At the r2SCAN meta-GGA level, MnNi₃Ga₂ in #123 shows a Mn-site Vzz of 1.57 ×10²¹ V/m², a manganese electric field gradient (EFG) asymmetry parameter of 0.00, a magnitude of e²qQ/h at the Mn site of 12.5 MHz, a frequency of the uppermost Mn NQR line of 3.75 MHz, a Ga-site Vzz of -1.29 ×10²¹ V/m² and a gallium electric field gradient (EFG) asymmetry parameter of 0.00.
At the r2SCAN meta-GGA level, NbRu2Zn in P4/mmm (remark: metallic, and in good metals electrons carry most of the heat) shows a K/G of 2.34, a longitudinal sound velocity of 5.94 km/s, a sound velocity vT (shear mode) of 3.10 km/s, an average acoustic velocity of 3.47 km/s, a θ_Debye of 423 K and a κ_min of 1.1 W m⁻¹ K⁻¹.
According to r2SCAN meta-GGA, Sr3Ga3Al8 in Immm has a compression modulus of 51 GPa.
At the r2SCAN+rVV10 level, Ba2SrInO in P4/mmm shows a Ba-site Vzz of -9.49 ×10²¹ V/m², a barium electric field gradient (EFG) asymmetry parameter of 0.34, a magnitude of e²qQ/h at the Ba site of 54.2 MHz, a frequency of the uppermost Ba NQR line of 27.6 MHz, a Sr-site Vzz of -12.1 ×10²¹ V/m² and a strontium electric field gradient (EFG) asymmetry parameter of 0.00.